Within r²SCAN, one Ge interstitial in carbon-doped oxide (SiCOH) with a methyl-to-Si ratio of 1/3 (charge state 0, ground-state site in each structural model, averaged over models) (remark: the glass is a bond-switching model) is found to have a Bader charge of Ge of 1.06 e and a net spin moment of 0.0 μB.
Within LAK on r2SCAN geometries, an O atom (bonded to 1 Ga and 2 Zn at 1.81 to 1.91 Å) in a-InGaZnO (In:Ga:Zn = 1:1:4) (defect-free, melt-quenched sample 6) (remark: such values missed their lab check; a learned potential made the glass) is found to have a quadrupole coupling C_Q of ¹⁷O of 4.53 MHz.
Ru(CH2CHCH2)2(cod) adsorbed on Ru(0001) precovered with 7.5 NH per nm² (1.59 nm² cell, cod: 1,5-cyclooctadiene) was studied in rev-vdW-DF2 (remark: the layer has a lower arrangement that the search missed), where its net Bader charge on the adsorbate equals -0.05 e, its work function change on adsorption equals 0.04 eV and its highest harmonic wavenumber of the adsorbate equals 3118 cm-1.
The 17 O atoms (those within 4 Å of the defect) at an O vacancy with one H 2.6 Å away (charge -1; as H on metal; the missing O was bonded to 1 Ga and 3 Zn; the metals nearest to the vacant site are Ga at 1.5 Å, Zn at 1.7 Å, Zn at 1.8 Å, Zn at 3.0 Å and Ga at 3.3 Å) in amorphous In-Ga-Zn oxide (In:Ga:Zn = 1:3:2) was studied in r²SCAN (remark: not checked against measurements; a learned potential made the glass; metals trap two of the electrons, and in HSE06 such forms are almost never as stable as charge +1; without the cell's charged background, about 0.2 eV higher per unit of positive charge), where its mean initial-state O 1s binding-energy shift (relative to the same atoms without the defect) equals -0.16 eV.
the gas-phase ligand-exchange reaction RhF6 + TiCl4 → RhClF5 + TiCl3F was studied in transition-state theory with Eckart tunneling on PBE0-D3(BJ)//ωB97X-D3(BJ) (remark: not checked against measurements; in ωB97M-V at 300 °C it's limited by collisions, so only an upper bound; overstated, as the saddle lies below the reactants; the pair may be trapped as a complex), where its log10 of the rate constant in cm³ molecule⁻¹ s⁻¹ (100 °C, high-pressure limit) equals -9.7, its log10 of the rate constant in cm³ molecule⁻¹ s⁻¹ (200 °C, high-pressure limit) equals -9.7, its log10 of the rate constant in cm³ molecule⁻¹ s⁻¹ (300 °C, high-pressure limit) equals -10.0 and its log10 of the rate constant in cm³ molecule⁻¹ s⁻¹ (400 °C, high-pressure limit) equals -10.4.
N on O's site next to Si on Hf's site in HfSiO4 [I41/amd] (charge -1) was studied in r²SCAN (remark: such values missed their lab check), where its initial-state O 1s binding-energy shift from the perfect crystal (one atom 1.9 Å from the defect's centre) equals 0.53 eV, its initial-state O 1s binding-energy shift from the perfect crystal (mean over 2 atoms 2.1 Å from the defect's centre) equals 0.18 eV, its initial-state O 1s binding-energy shift from the perfect crystal (mean over 2 atoms 2.9 Å from the defect's centre, the lower in value of 2 sorts there) equals -1.22 eV, its initial-state O 1s binding-energy shift from the perfect crystal (one atom 2.9 Å from the defect's centre, the higher in value of 2 sorts there) equals -0.02 eV, its initial-state O 1s binding-energy shift from the perfect crystal (mean over 2 atoms 3.2 Å from the defect's centre) equals -0.31 eV and its initial-state O 1s binding-energy shift from the perfect crystal (one atom 3.3 Å from the defect's centre, the lower in value of 2 sorts there) equals -1.17 eV.
Within HSE, the C_Si–Hf_Si complex in beta-silicon nitride (charge -1, spin 1/2, about Cs symmetry, nucleus: Si with 4 N at 1.73 to 1.78 Å, 2.89 Å from the atom with the most spin, mean of 2 alike) (remark: the isotropic part lacks core polarization) is found to have an isotropic ²⁹Si hyperfine coupling a of -42.9 MHz and an axial ²⁹Si hyperfine coupling b (A∥ = a + 2b) of -3.20 MHz.
Within r2SCAN+rVV10, the band of the rock of BH2 bonded to two Ge (mixed with the bend of GeH bonded to B and two Ge; one mode per cell) at the reacting site after the step BH3(g) → BH2* + H* (at the two atoms of one dimer (bare Ge and bare Ge)) on (2×1) reconstruction of clean Ge(001) (2.6 nm² surface cell) (remark: other bonds also changed, which the equation doesn't show; the product may have lower forms) is found to have a harmonic wavenumber of 584 cm-1 and a harmonic wavenumber with D in place of H of 453 cm-1.
Within r²SCAN, K_i migration in β-silicon carbide (path: the lowest for long-range travel, charge +1) (remark: a change of spin could lower the barrier; not checked against measurements) is found to have a migration barrier of 1.57 eV, a migration volume (positive if pressure raises the barrier) of 3.1 Å³, a slope of the migration barrier with tensile biaxial strain in the (001) plane (minimum over orientations) of -76 meV/%, a slope of the migration barrier with tensile biaxial strain in the (001) plane (maximum over orientations) of -29 meV/%, a slope of the migration barrier with tensile strain under uniaxial stress along [110] (minimum over orientations) of -104 meV/% and a slope of the migration barrier with tensile strain under uniaxial stress along [110] (maximum over orientations) of 73 meV/%.
The reaction Ge-Ge + CH3OH → Ge-OCH3 + H-Ge of one molecule with one Ge-Ge bond in a-GeSe (final state, representative 2.72 Å Ge–Ge bond, attacked Ge with 2 Se + 1 Ge neighbours, leaving Ge with 2 Se + 2 Ge neighbours at 114°, 115°, 127° to the bond) was studied in r2SCAN+rVV10 (remark: a learned potential made the glass), where its distance from the attacked Ge to the leaving Ge equals 3.46 Å, its distance from the attacked Ge to the molecule's O equals 1.83 Å, its distance from the molecule's O to the transferred H equals 2.54 Å and its distance from the leaving Ge to the transferred H equals 1.55 Å.
A C atom (in C2H3O2; bonded to 2 O and C) of reacted acetic acid (split into C2H3O2 (on Zn) and H (on F)) on fluorinated wurtzite ZnO(0001), with 5.6 bridging F per nm² (surface coverage 0.92 nm⁻²) was studied in r2SCAN ΔSCF on r2SCAN+rVV10 geometries (remark: its lab check passed, but had no case like this; the slab has an unscreened polarization field; the slab's own field lowers the top's lines by roughly 0.2 eV against the substrate's; other products may be lower; less sure, as electrons probably drifted into a level that the hole pulls down), where its core-level C 1s binding energy (from the vacuum level of the adsorbate-free surface, calibrated to one measured line) equals 293.90 eV.
Within GGA-PBEsol, in-plane migration of the substitutional S plus Al-site vacancy pair along the Σ3 (111)[1-10] symmetric tilt boundary of IrAl with the CsCl structure (remark: not checked against measurements) is found to have a segregation energy from the same defect in bulk IrAl (negative if bound) of 0.30 eV.
gaseous Pt(CH3CH2O)F5 was studied in ωB97X-D3(BJ), where its dipole moment equals 7.81 D.
the removal of CO from gaseous Co(CF3)(CO)4 to leave Co(CF3)(CO)3 was studied in ωB97M-V//ωB97X-D3(BJ) (remark: not checked against measurements; a ground state's spin is unsure), where its bond dissociation energy at 0 K equals 1.19 eV.
Within HSE06 on r2SCAN geometries, an O atom (bonded to 4 In; to 3 In without the defect; 3.80 Å from the defect) at interstitial H (charge +1; as a hydroxyl; nearest metals In at 2.6 Å, In at 2.7 Å, In at 2.7 Å, Ga at 2.8 Å and In at 3.0 Å) in amorphous In-Ga-Zn oxide (In:Ga:Zn = 3:2:1) (remark: such values missed their lab check; a learned potential made the glass) is found to have a quadrupole coupling C_Q of ¹⁷O of 5.52 MHz.
Within r2SCAN + T-matrix, Cl_P in zinc blende indium phosphide (neutral charge state, relaxed off-site Cl, interstitial-vacancy-like configuration) (remark: not checked against measurements; rough, as an atom is too loosely held to be harmonic) is found to have a lowest resonant phonon-scattering frequency (sharp or broad, from the scattering phase shifts) of 1.2 THz.
An O atom (bonded to 3 In; to 4 In without the defect; 2.71 Å from the defect) at an O vacancy (charge 0; the missing O was bonded to 2 In and 1 Zn; nearest metals Zn at 1.7 Å, In at 2.1 Å, In at 2.5 Å, Zn at 2.7 Å and In at 3.0 Å) in amorphous In-Zn oxide (In:Zn = 5:1) was studied in HSE06 on r2SCAN geometries (remark: such values missed their lab check; a learned potential made the glass; it may ionize in a larger cell), where its quadrupole coupling C_Q of ¹⁷O equals 4.08 MHz.
substitutional N on an O site near the amorphous Al2O3/amorphous InGaZnO4 interface (a-InGaZnO4 side, 0.6 Å from interface 2, local coordination 1 Al + 1 Ga + 1 In) was studied in HISS (remark: one site in one model; shallow levels aren't counted; includes a wider rearrangement of the stack; a more oxidized form may be more stable; its depth differs with its charge), where its stable charge with the Fermi level at the VBM of amorphous InGaZnO4 equals 5 e and its stable charge with the Fermi level at the CBM of amorphous InGaZnO4 equals -1 e.
The reaction Si-H* + MnCp2 → Si-Mn(C5H5)* + CpH (ligand exchange on a hydrogen-ended surface) on silicon (100)-(2×1) surface, dimer dangling bonds each saturated by one H (1.18 nm² supercell) was studied in rev-vdW-DF2//r2SCAN+rVV10 (remark: not checked against measurements; a higher saddle may lie on the way; a spin crossing wasn't calculated; its electronic state is in doubt; the path was followed in a higher electronic state; the saddle covers only a later part of the step), where its activation barrier (from the adsorbed state) equals 1.00 eV, its transition-state energy (relative to the separated reactants) equals -0.64 eV and its overall barrier (largest rise from any state to a later one, desorption included) equals 1.75 eV.
Within rev-vdW-DF2, Mo((CH3)3CN)2 adsorbed on the Si-terminated Mo5Si3(110) surface is found to have a shortest bond from adsorbate Mo to surface Si of 2.31 Å, a shortest bond from adsorbate Mo to surface Mo of 2.79 Å, a shortest bond from adsorbate N to surface Mo of 2.11 Å, a longest C-C bond length within the adsorbate of 1.54 Å, a longest Mo-N bond length within the adsorbate of 2.23 Å and a C-N bond length within the adsorbate of 1.51 Å.
A Si atom (bonded to 1 H at 1.59 Å and 3 Si at 2.33 to 2.34 Å; bonded to the added H; 8.4 Å into the Si from the other interface) at interstitial H (charge +1; 7.8 Å into the Si from the interface) in a stack of Al2O3 on (001) silicon was studied in HSE06 ΔSCF (remark: atoms' shifts narrowly missed their lab check; one small model of the interface; the frozen core made Si's shifts 12% too large in test molecules), where its core-level Si 2p binding-energy shift (relative to the mean line inside the Si without the defect) equals 1.14 eV.
Within RPBE, Be (beryllium) [P6_3/mmc, hexagonal] (under [2-1-10] uniaxial tensile stress) (remark: the same calculation in r2SCAN missed its lab check) is found to have an ideal tensile strength (first peak of the true stress) of 20.7 GPa.
a Ga dangling bond (backed by three As) near the interface of Al2O3 on In0.5Ga0.5As(110) (1.2 Å into the In0.5Ga0.5As from interface 1, the upper (110) face of In0.5Ga0.5As against Al2O3, total charge 0, reaction: Ga-H + H′2 → Ga-H′ + HH′) was studied in RPBE (remark: one path at one site in one model; not checked against measurements), where its forward barrier equals 0.67 eV, its reverse barrier equals 1.22 eV and its reaction energy (final less initial state) equals -0.55 eV.
F on N's site next to Sc on Ga's site in wurtzite GaN [P63mc] (in its lowest form at each charge) was studied in r²SCAN (remark: not checked against measurements), where its relaxation volume (charge 0) equals 9.6 Å³, its slope of the formation energy with tensile biaxial strain in the (001) plane (charge 0) equals -117 meV/%, its slope of the formation energy with tensile strain under uniaxial stress along [100] (charge 0, minimum over orientations) equals -54 meV/% and its slope of the formation energy with tensile strain under uniaxial stress along [100] (charge 0, maximum over orientations) equals -32 meV/%.